[r2SCAN with HSE06 band edges] AlGaAs2 (001) contacted by Y (remark: this method failed a lab check: a barrier's change between two contacts on one III–V crystal; this method failed a lab check: a barrier's change between two nitrides or other such compounds on Si or Ge): electron barrier = 0.34 eV, hole barrier = 1.40 eV
[r2SCAN meta-GGA] BaCaMgAu2 [#119], 197Au Mössbauer spectrum: quadrupole splitting (Au) = 2.91 mm/s, field gradient Vzz (Au) = 25.8 ×10²¹ V/m², field gradient's asymmetry (Au) = 0.62
[r2SCAN meta-GGA] La4InGa [C2/m]: field gradient Vzz (Ga) = 4.95 ×10²¹ V/m², field gradient's asymmetry (Ga) = 0.58
[HSE06 with spin–orbit coupling] BaSr2Te3 [#164], p-type carriers: highest power factor over relaxation time (900 K) = 26 ×10¹⁰ W/(m K² s)
[r2SCAN meta-GGA] SrIrAl2 [#63]: quadrupole coupling size (Ir) = 403 MHz, highest NQR line (Ir) = 202 MHz
[r2SCAN meta-GGA] Ti3Nb3Au2 [R32]: field gradient Vzz (Au) = -1.23 ×10²¹ V/m², field gradient's asymmetry (Au) = 0.00, quadrupole coupling size (Au) = 16.3 MHz, highest NQR line (Au) = 8.14 MHz
[HSE06 with spin–orbit coupling] LiTcO4·3H2O [#186], p-type carriers (remark: The holes are so heavy that they may hop rather than move in bands, which the calculation assumes): Seebeck coefficient at 300 K (doping 1e+18 per cm³) = 852 μV/K, Seebeck coefficient at 300 K (doping 1e+19 per cm³) = 654 μV/K, Seebeck coefficient at 300 K (doping 1e+20 per cm³) = 455 μV/K, Seebeck coefficient at 300 K (doping 1e+21 per cm³) = 252 μV/K
[r2SCAN with spin–orbit coupling] HfSiSe [#129], electrons in the conduction band (remark: The undoped crystal's own electrons and holes change the coefficient by 10 μV/K or more up to 10²¹ per cm³ at 300 K, up to 10²¹ at 600 K and up to 10²¹ at 900 K, and the second set's often at heavier doping and lower temperature too. Those values hang on the overlap, and on giving electrons and holes the same relaxation time. r2SCAN can close a real gap. HSE06 gives these bands no gap): Seebeck coefficient at 300 K (doping 1e+21 per cm³) = 0 μV/K